{"formula": "amorphous SiO2 containing 1.4 free OH per nm²", "case": "reaction Si* + WF6(g) → [1 W in Si's place, with 2 F adsorbed]* + SiF4(g) at a top Si atom (originally bonded to 4 O), surface area of 1.45 nm² per cell", "xc": "ωB97M-V//r²SCAN+rVV10", "remark": "not checked against measurements; a state may be metastable; another Si also takes a fifth neighbour, which the equation doesn't show; one patch of a glass that a learned potential made; the site is in a strained three-membered ring; the surface is metastable, as it has a lower form", "ΔE of the conversion reaction [eV]": -2.16}
{"formula": "SiHI2 adsorbed on the Cl-precovered (8.5 nm⁻²), Co/Si-terminated CoSi(100) surface", "case": "in-plane cell area 1.17 nm²", "xc": "rev-vdW-DF2", "remark": "the surface itself rearranges; the layer rearranges into a higher form than its reference, and a lower one may exist", "closest Si(ads)–Co(surf) contact [Å]": 2.37, "maximum I-Si bond length within the adsorbate [Å]": 2.52, "Si–H bond distance in the adsorbate [Å]": 1.47}
{"formula": "amorphous oxide with a metal composition of In:Ga:Zn = 1:3:2", "case": "In atom (with a share of the trapped electrons; neighbours O at 2.20, 2.23, 2.25 and 2.27 Å; nearest metal Ga at 2.69 Å; 4.38 Å from the defect) at interstitial H (charge -1; as a hydroxyl; nearest metals Ga at 2.4 Å, Ga at 2.7 Å, Ga at 2.7 Å, Zn at 2.7 Å and Zn at 2.7 Å)", "xc": "r2SCAN meta-GGA", "remark": "such values missed their lab check, which had only other elements; a learned potential made the glass; metals trap two of the electrons, and in HSE06 such forms are almost never as stable as charge +1; includes a lasting rearrangement of the glass", "¹¹⁵In NQCC (C_Q) [MHz]": -211, "asymmetry parameter of the nuclear quadrupole interaction": 0.75}
{"formula": "cleavage of the Si–C bond in SiF3-C(SiH3)3 (model cluster for SiC or SiCO) by aqueous HF2⁻", "case": "associative attack at 1 molar etchant, with 3 more water molecules included explicitly", "xc": "ωB97M-V/SMD//B3LYP-D4", "remark": "this method missed its lab check; no saddle was found, so a constrained structure stands in for it", "ΔE_elec of TS1 (Si-F formation) vs. separated reactants [kJ/mol]": -19.7, "electronic energy of the third transition state (Si–C bond breaking) with respect to the separated reactants [kJ/mol]": 16.7}
{"formula": "orthorhombic ZrSi2 (zirconium disilicide)", "sg": "Cmcm, #63", "case": "Cu_Si defect, lowest-energy inequivalent site", "xc": "r2SCAN meta-GGA", "remark": "not checked against measurements", "dissolution energy of Cu with elemental bulk Cu and Si as reference states [eV]": 0.03}
{"formula": "aminated monoclinic HfO2(001), with 3.8 bridging NH2 and 3.8 bridging OH per nm², then modified (added HF: 0.9 per nm²)", "case": "recoil ejection of Hf(NH3) from the surface, kick along the outward surface normal applied to Hf(NH3) as a unit, 5 Hf-O and 1 Hf-F surface bonds, Hf 2.72 Å beneath the topmost atom, 1.06 nm² supercell, T = 0 K", "xc": "r²SCAN+rVV10 on r²SCAN geometries", "remark": "not checked against measurements", "ΔE for removal of neutral Hf(NH3) to infinity (all atoms frozen) [eV]": 25.34}
{"formula": "cubic Al (aluminium)", "sg": "Fm-3m, #225", "case": "atomic C adsorbate on the (111)-oriented surface, unreconstructed vicinal (332) surface, close-packed B-type steps (triangular microfacet), terrace width 13.1 Å, one C atom per 8.5 Å of step length", "xc": "RPBE on rescaled PBEsol geometries", "remark": "the same calculation in r2SCAN+rVV10 missed its lab check; sensitive to the k-mesh", "E_terrace − E_step (total energies at the most stable site of each kind, positive if the step is preferred) [eV]": 0.21, "step energy change Δβ per unit length (C moved from terrace to step) [meV/Å]": -25, "log10 of the step-to-terrace site occupancy ratio (most stable site of each, dilute Boltzmann estimate at 25 °C)": 3.6, "log10 of the step-to-terrace site occupancy ratio (most stable site of each, dilute Boltzmann estimate at 200 °C)": 2.3, "log10 of the step-to-terrace site occupancy ratio (most stable site of each, dilute Boltzmann estimate at 400 °C)": 1.6}
{"formula": "Ga2O3 with an amorphous structure", "case": "Ga atom (bonded to 5 O; 3.53 Å from the defect) at interstitial H (charge +1; as a hydroxyl; nearest metals Ga at 2.5 Å, Ga at 2.5 Å, Ga at 2.7 Å, Ga at 2.9 Å and Ga at 3.1 Å)", "xc": "r2SCAN meta-GGA", "remark": "not checked against measurements; a learned potential made the glass; without the cell's charged background, about 0.2 eV higher per unit of positive charge; with the core hole its sign may differ", "initial-state contribution to the Ga 1s binding energy shift from the average over Ga atoms in the defect-free film [eV]": 0.33, "change in the atom's initial-state Ga 1s binding energy on introducing the defect [eV]": 0.15}
{"formula": "the transition state of the gas-phase protolysis Ru(acac)3 + HI → Ru(acac)2I + Hacac", "case": "doublet path; Hacac: acetylacetone (enol), acac: acetylacetonate", "xc": "ωB97X-D3(BJ)", "absolute value of the imaginary frequency [cm^-1]": 103, "net Hirshfeld charge on the first reactant moiety [e]": 0.33, "integrated spin density on the atoms of reactant 1": 0.96}
{"formula": "amorphous InZnO_x (In/Zn = 5/1)", "case": "In atom (bonded to 6 O at 2.07 to 2.38 Å), pristine, quenched model 4", "xc": "HSE06 on r²SCAN geometries", "remark": "such values missed their lab check, which had only other elements; a learned potential made the glass", "¹¹⁵In NQCC (C_Q) [MHz]": 199}
{"formula": "amorphous As2Se3", "case": "reaction As-As + HCl → As-Cl + H-As of one molecule with one As-As bond, at one 2.52 Å bond picked as typical, with the attacked As bonded to 2 Se and 1 As, and the leaving As to 2 Se and 1 As at angles of 93° and 106° to the bond", "xc": "r²SCAN+rVV10", "remark": "a learned potential made the glass; other bonds change too; the highest of 4 saddles; rough, as the saddle's unstable mode wasn't resolved", "ZPE correction to the TS energy (relative to the gas-phase molecule and the empty glass) [eV]": -0.01}
{"formula": "tetragonal InAlP2", "sg": "P-4m2, #115", "case": "Rh_In defect", "xc": "r2SCAN meta-GGA", "remark": "the spin is unsure", "N_unpaired (q = +2)": 0.0, "N_unpaired (q = +1)": 1, "Rh local moment for q = +1 (PAW sphere) [μ_B]": 0.43}
{"formula": "hexagonal La2O3", "sg": "P-3m1", "case": "Y on La's site next to interstitial H, charge -1, Cs symmetry, local vibrational mode: the 4th highest of 4, mostly of atoms other than the defect's H", "xc": "r2SCAN meta-GGA", "remark": "may lie within the host's longitudinal optical band", "fraction of the mode's kinetic energy on one O atom 2.58 Å from the defect H atom": 0.20, "fractional contribution to the mode's kinetic energy from the largest contributor of 4 oxygen atoms 2.56 Å from the defect's hydrogen": 0.12, "proportion of the vibrational mode's kinetic energy carried by an O neighbour 2.56 Å away from the H of the defect (2nd greatest share of 4 such neighbours)": 0.11, "fraction of the mode's kinetic energy on one O atom 2.61 Å from the defect H atom": 0.09, "fraction of the mode's kinetic energy on an O atom 2.56 Å from the defect's H (3rd largest fraction among 4 such atoms)": 0.08, "proportion of the mode's vibrational kinetic energy localized on one O neighbor 2.56 Å from the H of the defect (4th highest of 4 such neighbors)": 0.08}
{"formula": "cubic InAl3As4", "sg": "P-43m, #215", "case": "O_i defect, chemically ordered alloy", "xc": "r2SCAN meta-GGA", "shortest O–Al separation, defect charge 0 [Å]": 1.70, "shortest O–Al separation, defect charge -2 [Å]": 1.86}
{"formula": "wurtzite aluminium nitride", "case": "Zr_Al–O_N complex, charge -1, spin 1/2, about Cs symmetry, nucleus: Zr with 1 O at 2.11 Å and 4 N at 2.11 to 2.80 Å, part of the defect and with the most spin", "xc": "r²SCAN on HSE06 geometries", "remark": "hardly checked against measurements for such a metal; much of the isotropic part may be the PAW potential's error; the isotropic part is numerically unsure by about 3 MHz; the orbital term is left out, and may be large; the isotropic part lacks core polarization; in a test radical the isotropic part was over 25% off the all-electron value", "⁹¹Zr isotropic hyperfine coupling constant [MHz]": -1.38}
{"formula": "orthorhombic HfSi2 (hafnium disilicide)", "sg": "Cmcm, #63", "case": "unsupported 0.73-nm-thick nanosheet with (001) faces, made, at 300 K, for charge transport in the [100] direction in a slab of 4 atomic planes", "xc": "PBEsol on rescaled r²SCAN geometries", "remark": "not checked against measurements", "ballistic Landauer conductance per unit width at μ − EF = -0.2 eV [G₀/nm]": 4.75, "ballistic Landauer conductance per unit width at μ − EF = -0.1 eV [G₀/nm]": 3.99, "ballistic Landauer conductance per unit width at μ − EF = +0.1 eV [G₀/nm]": 3.76, "ballistic Landauer conductance per unit width at μ − EF = +0.2 eV [G₀/nm]": 3.83}